HSE run on W(S₁₋ₓTeₓ)₂ (x = 0.0605) (space group R3m), random substitutional alloy finished: gaps to the conduction edge at other points (near k = (0.33, 0.33, 0)) = 1.63 eV, gaps to the conduction edge at other points (near k = (0.33, 0.33, 0.5)) = 1.66 eV
r²SCAN run on AgPtGaO₄ (space group Imma), (001) surface, outermost layer half a plane of Ga, subsurface 2 O finished: tensile surface stress averaged over directions = 0.6 N/m
r²SCAN run on Al8O5(BO4)(BO3)3 (space group C2/m), (100) surface, ending in O (out of 3 O) over O (out of AlO5), half a plane of Al, O, AlO4 (out of AlO5), 2 O (out of 3 O) and B, from the bulk band edges finished: ionization potential = 8.83 eV
r²SCAN with HSE06 band edges run on Ba₅SrO₆ (space group C2/m), Ni-on-Sr substitution (Ni_Sr) finished: zero phonon line (hole capture at charge -1) = 2.41 eV, relaxation energy (hole capture at charge -1) = 1.53 eV, emission peak if radiative (hole capture at charge -1) = 0.89 eV, emission width at 300 K (hole capture at charge -1) = 0.69 eV
r²SCAN run on BaTiRuO₆ (space group P312), (0001) surface, outermost layer half a plane of Ba, subsurface 3 O finished: tensile surface stress averaged over directions = -0.4 N/m
r²SCAN with HSE06 band edges run on hafnium titanate (space group P2/c), Nb-on-Hf substitution (Nb_Hf) (remark: further charges may be stable) finished: unpaired electrons (charge +1) = 0.00, unpaired electrons (charge 0) = 1
HSE run on GeSe₁₋ₓTeₓ (x = 0.125) (space group Pnma), random substitutional alloy finished: gaps to the conduction edge at other points (near k = (0, 0.38, 0)) = 1.40 eV, gaps to the conduction edge at other points (near k = (0, 0.31, 0.23)) = 1.44 eV, gaps to the conduction edge at other points (zone-boundary point k = (0, 0.5, 0)) = 1.59 eV, gaps to the conduction edge at other points (near k = (0, 0, 0.47)) = 1.70 eV, gaps to the conduction edge at other points (near k = (0, 0, 0.32)) = 1.80 eV
r²SCAN run on Ba₂RhO₄ (space group I4/mmm), (101) surface, outermost layer half a plane of O, subsurface Ba finished: outer atoms move out from slab middle (O) = 0.01 Å